Simulation summary

crystal, space group, case, method, remark, result
NTa, P-6m2, "interstitial Cl (Clᵢ) diffusion, in its equilibrium configuration Cl kicks out a host N atom and occupies its site", PBEsol on rescaled r²SCAN geometries, "not checked against measurements; the small cell strains the interstitial, raising its energy; the small cell strains the saddle, raising its energy; a lower path may have been missed; reaching this path from the most stable site may cost more", 3D migration energy barrier E_m without zero-point correction 4.13 eV; ZPE-corrected 3D migration barrier (ZPE from r2SCAN) 4.11 eV
IrO₂, P4₂/mnm, interstitial He (Heᵢ) diffusion, DFT-r2SCAN, not checked against measurements, 3D migration energy barrier E_m without zero-point correction 1.60 eV; migration energy for three-dimensional diffusion including zero-point energy 1.63 eV
Os, P6₃/mmc, interstitial C (Cᵢ) diffusion, DFT-r2SCAN, this method missed its lab check on diffusivities, 3D migration energy barrier E_m without zero-point correction 1.64 eV; migration energy for three-dimensional diffusion including zero-point energy 1.63 eV
CoAl, Pm-3m, He migration by the interstitial mechanism, r²SCAN+rVV10 on rescaled r²SCAN geometries, "not checked against measurements; run without spin, though r2SCAN would give the crystal moments; the barrier differs much at the rougher settings that chose the path", 3D migration energy barrier E_m without zero-point correction 0.29 eV; ZPE-corrected 3D migration barrier (ZPE from r2SCAN) 0.28 eV
V2N, P-31m, O migration by the interstitial mechanism, RPBE on rescaled r²SCAN geometries, not checked against measurements, 3D migration energy barrier E_m without zero-point correction 2.46 eV; ZPE-corrected 3D migration barrier (ZPE from r2SCAN) 2.44 eV